Task: estimate the DFT-PBE result for TiW4 (R-3m).
Answer: density of electronic states g(E) within roughly 0.2 eV on either side of the Fermi level 0.458 states/eV per atom

Q: What does revPBE give for the (100) surface of rutile VO2 (P42/mnm) (9.1 Å film)?
A: The density of electronic states g(E) within roughly 0.2 eV on either side of the Fermi level is 0.661 states/eV per atom.

Task: estimate the PBE+D3(BJ) result for S2SiSnTe2 (Pm, monoclinic).
Answer: density of electronic states g(E) within roughly 0.2 eV on either side of the Fermi level 0.362 states/eV per atom

Q: What does DFT-PBE give for the Hf2N3Ti (10-10) surface (P-3m1, trigonal) (d_slab = 5.4 Å)?
A: The density of electronic states g(E) within roughly 0.2 eV on either side of the Fermi level is 0.411 states/eV per atom.

Task: estimate the DFT (LDA) result for a slab cut parallel to the (110) plane of lithium aluminide (roughly 11 angstroms thick).
Answer: vacuum work function 4.18 eV

Q: What does SevenNet-0 (machine-learned potential) give for Al3BGa2N12Sc6 (P31m, trigonal)?
A: The B_0 is 153 GPa.

Q: What does DFT-r2SCAN give for a 2D slab of CdGeSe3 (R3m, rhombohedral) (3L) (remark: doubtful)?
A: The vacuum work function is 6.59 eV.

Q: What does DFT-PBE give for the niobium iron antimonide (110) surface (F-43m, cubic) (d_slab = 4.2 Å) (remark: doubtful)?
A: The E_surf is 1.80 J/m2.

Q: What does LAK give for N5Nb3PTa3 (C2, monoclinic)?
A: The calculated bandgap is 0.00 eV.

Task: estimate the DFT-r2SCAN result for the SeTeZn2 (11-20) surface (P3m1, trigonal) (d_slab = 4.2 Å).
Answer: E_surf 0.24 J/m2

Q: What does DFT-PBEsol give for Ti substituting for Zr in ZrMo2 (I41/amd) (under -0.8% of biaxial strain in the (001) plane, 1 in 8)?
A: The a-axis length is 5.282 Å, the lattice parameter c is 7.552 Å, the average distance from the dopant site to its 16 nearest neighbors is 3.126 Å and the per-atom volume change ΔV/V_0 is -0.693 %.

Q: What does SevenNet-l3i5 (machine-learned potential) give for neutral hydrogen at an interstitial site (H_i) in HfO8Ti3 (Pm, monoclinic) (relative to the pure elements, supercell of 24 atoms)?
A: The formation energy is 0.36 eV.

Q: What does DFT-PBEsol give for the As3GaIn2 (100) surface (Imm2, orthorhombic) (d_slab = 8.5 Å)?
A: The electron affinity (EA) is 3.95 eV.

Task: estimate the DFT-PBEsol result for the (001) surface of Ta2NbC3 (Immm) (18.9 Å film).
Answer: vacuum work function 4.25 eV

Task: estimate the DFT-PBE result for the (010) surface of FeB4 (Pnnm) (5.3 Å film) (remark: doubtful).
Answer: vacuum work function 5.98 eV

Q: What does HSE06@PBE give for the GeO4Si (001) surface (C2, monoclinic) (d_slab = 12.7 Å)?
A: The calculated bandgap is 5.05 eV.